| Formula | Symmetry | System | Method | Formation energy [eV] |
|---|---|---|---|---|
| Mg2CdZnO4 | Pm | neutral O vacancy (site 1 of 8), 64-atom cell, from the pure elements | MACE-MPA-0+D3(BJ) (machine-learned potential) | 3.34 |